Calculated properties

When a neutral S vacancy (V_S) (site 1 of 8) in NbW2SnS8 (P3m1, trigonal) (supercell size: 36 atoms, reference: pure elements) is calculated with r²SCAN+rVV10, the defect formation enthalpy ΔH_f is 4.05 eV.

When a thin (101)-oriented layer of CoAu5 (~11 Å slab cut parallel to {331} of the cubic parent structure, with Ag occupying the outermost Au sites) is calculated with PBEsol, the theoretical E_g is 0.00 eV.

When Hf2TiSiGe (Cm, monoclinic) is calculated with MACE-MPA-0 (machine-learned potential), the compression modulus is 141 GPa.

We ran optPBE-vdW on a neutral In self-interstitial (In_i) in LaAu3In4 (P4/mmm, tetragonal) (supercell size: 32 atoms, reference: pure elements) (remark: doubtful: it includes the strain energy of another functional's geometry) and found that its defect formation enthalpy ΔH_f is 1.81 eV.

We ran SevenNet-l3i5 (machine-learned potential) on a neutral Te vacancy (V_Te) (site 3 of 5) in TiPt4Se5Te5 (P3m1, trigonal) (supercell size: 45 atoms, reference: pure elements) (remark: doubtful: it includes the strain energy of another functional's geometry) and found that its defect formation enthalpy ΔH_f is 0.83 eV.

We ran r²SCAN on Ga substituting for Al in BaMgPdAl (R3m) (1 in 8) and found that its a-axis lattice constant is 4.519 Å, its c is 18.50 Å, its average distance from the dopant site to its 6 nearest neighbors is 2.702 Å and its relative change in volume per atom is -0.274 %.

When Mg6ZnHg3S2Te8 (Cm, monoclinic) is calculated with PET-MAD-S 1.6+D3(BJ) (machine-learned potential), the largest normal-mode wavenumber at the simulation cell's Brillouin-zone center is 374.0 cm⁻¹ and the alloy formation enthalpy from the R3m parent compounds Mg3Zn2STe4 and Mg3Hg2STe4 is 1.528 meV per atom.

We ran PET-MAD-S 1.6 (machine-learned potential) on a Sn dopant on an In site (Sn_In) (site 2 of 2) in Sc12ZrIn3 (P4/mmm, tetragonal) (substituted fraction x = 1/6) and found that its ΔE_sub is -0.61 eV.